Calculated properties

When ordered Sn0.5Ge0.5Se0.5Te0.5 [Pmn2_1, orthorhombic] is calculated with rev-vdW-DF2, the lattice constant a is 4.154 Å, the lattice constant b is 11.42 Å and the lattice constant c is 4.713 Å.
We ran DFT (PBEsol) on the MnFe2Ni3(110) surface [Pmmm, orthorhombic] (8.1 Å film) and found that its net magnetic moment is 1.8 μB/atom.
We ran HSEsol on the TiGeO4(010) surface [Cmmm, orthorhombic] (9.8 Å film) and found that its ionization energy is 8.6 eV.
When the (100) surface of Zr2Ga [I4/mcm] (13.2 Å film) is calculated with DFT (PBEsol), the work function is 3.2 eV.
We ran DFT-LDA on CoNiSi4 [C2/m] and found that its shortest distance between two atoms is 2.267 Å.
When BiSbS3 [R3m, rhombohedral] is calculated with rev-vdW-DF2, the formation energy is -0.4 eV/atom.
We ran AM05 on C substituting for N (site 3 of 3) in ordered Hf0.25Zr0.75N [Pmmm, orthorhombic] (1 in 16) and found that its density of states within about 0.4 eV of the Fermi level is 0.304 states/eV per atom.
When the WCoAl(0001) surface [P3_112, trigonal] (8.5 Å film) is calculated with DFT (PBE), the density of states within about 0.2 eV of the Fermi level is 0.675 states/eV per atom.
We ran r²SCAN+D3(BJ) on a sheet of BiSbSe3 [R3m] (3 layers) and found that its theoretical smallest direct gap is 0.539 eV.
Experiment gives OsSi (P213) a band gap of 0.34 eV (direct). When B20 OsSi is calculated with HSEsol, the theoretical band gap is 1.2 eV.
When Cu2HgSiSe4 [C2, monoclinic] is calculated with DFT (PBE), the volume is 23 Å³/atom.
When neutral antisite Bi on the Fe sublattice in rhombohedral BiFeO3 [R3c, rhombohedral] (30-atom cell) is calculated with r2SCAN meta-GGA, the mean outward shift of the defect site's first shell of neighbours is 0.238 Å and the largest shift of a host atom is 0.312 Å.
When In substituting for Cd in wurtzite CdSe [P6_3mc, hexagonal] (1 in 18) is calculated with DFT (PBE), the lattice constant a is 4.387 Å, the lattice constant c is 7.175 Å, the mean distance from the doped site to its 4 nearest neighbours is 2.712 Å and the change in volume per atom is 1.048 %.
When the ordered Ga0.5Al0.5As0.75Sb0.25(11-20) surface [R3m, rhombohedral] (10.2 Å film) is calculated with PBE+D3(BJ), the electron affinity is 4.4 eV.
When the (11-20) surface of MgCdZnTe3 [P3m1] (6.8 Å film) is calculated with PBEsol+D3, the electron affinity is 3.6 eV.
We ran PBE+D3(BJ) on NbWSe4 [C2/m, monoclinic] and found that its lattice constant a is 25.82 Å, its lattice constant b is 3.349 Å, its lattice constant c is 5.798 Å, its density is 8.056 g/cm³, its mean distance to the nearest neighbour is 2.545 Å and its β of the conventional cell is 102.9 °.